First-principles data

HgPd2Te3 (P-3m1)
functional: r²SCAN+rVV10
density: 9.01 g/cm³
energy above competing phases: -30 meV/atom
cohesive energy: 3.20 eV/atom
states at Fermi level: 0.22 per eV per atom

monoclinic NiO₆Si₂Zn (C2/c)
functional: r²SCAN+U
remark: without LO-TO splitting
highest zone-center phonon frequency: 1066 cm⁻¹

BaZnGaF7 (P21/c), gap: HSE06, wavelength: 589, thickness: 500
functional: r²SCAN with independent particles and HSE06's gap, where absorption reaches 1 per μm
remark: 0.97 eV above the gap
photon energy at which absorption reaches 1 per μm: 8.48 eV

InSn3Te4 (P4/mmm)
functional: r²SCAN+rVV10
net magnetic moment: 0.00 μB per atom

rhombohedral MgMn₂O₆Sn (R3), start: HSE06
functional: G₀W₀@HSE06
band gap by G0W0 from HSE06: 1.53 eV
least direct gap within one spin by G0W0 from HSE06: 1.65 eV
splitting of the conduction edge between the spins by G0W0 from HSE06: 1.10 eV
splitting of the valence edge between the spins by G0W0 from HSE06: 2.81 eV

Ba3Sb2P (P-62m)
functional: Boltzmann equation in r²SCAN
share of the lattice thermal conductivity that is tunnelling between modes at 300 K by the Boltzmann equation in r2SCAN: 6.53 %
ratio of the best direction's lattice thermal conductivity to the worst's at 300 K by the Boltzmann equation in r2SCAN: 1.24
lattice thermal conductivity in its worst direction at 300 K by the Boltzmann equation in r2SCAN: 1.62 W/(m K)
mean width of the phonons, as a share of their frequency, at 300 K by the Boltzmann equation in r2SCAN: 2.79 %
mean lattice thermal conductivity at 300 K by the Boltzmann equation in r2SCAN: 1.75 W/(m K)

triclinic Cu₅Na₂O₁₄Si₄ (P1̄), temperature: 300, grain: 50, mass of: Na, mass: 133.0
functional: Boltzmann equation in r²SCAN+U, with Na's mass set to 133
remark: without scattering by spins
lattice thermal conductivity along b at 300 K by the Boltzmann equation in r2SCAN+U, with one element's mass changed: 2.46 W/(m K)
lattice thermal conductivity along c at 300 K by the Boltzmann equation in r2SCAN+U, with one element's mass changed: 3.09 W/(m K)
mean lattice thermal conductivity in grains of 50 nm at 300 K by the Boltzmann equation in r2SCAN+U, with one element's mass changed: 2.16 W/(m K)

monoclinic N₂TiZr₂ (C2/m)
functional: r²SCAN
shear modulus: 123 GPa
Young's modulus: 307 GPa

hexagonal HfSiW (P6̄2m)
functional: r²SCAN
density: 13.19 g/cm³
energy above competing phases: 118 meV/atom
cohesive energy: 6.87 eV/atom
states at Fermi level: 0.99 per eV per atom

monoclinic Ge₂HfNi₃ (C2/m)
functional: r²SCAN, at 300 K with vibrations
volume at 300 K with vibrations by r2SCAN: 13.82 Å³ per atom

monoclinic N₃Sr₂Ta (C2/c)
functional: G₀W₀@r²SCAN
computed least direct gap by G0W0, before the exciton: 3.87 eV

monoclinic Cs₄O₅Sb₂ (Cm)
functional: r²SCAN+rVV10
volume: 26.4 Å³ per atom

(010)-oriented orthorhombic IrSSb surface (Pca2₁)
functional: r²SCAN
ionization potential: 5.52 eV

Mn3Nb6O11 (P-3m1), start: r²SCAN
functional: spin-polarised G₀W₀@r²SCAN
margin from the conduction edge up to the lowest empty d level by G0W0 from r2SCAN: 0.00 eV

(0001)-oriented rhombohedral AsCuGeS surface (R3m)
functional: r²SCAN
surface energy: 0.33 J/m²

rhombohedral As₂BaCa₂O₈ (R3̄), wavelength: 589
functional: HSE
refractive index at 589 nm on HSE06's bands: 1.77
birefringence at 589 nm on HSE06's bands: 0.002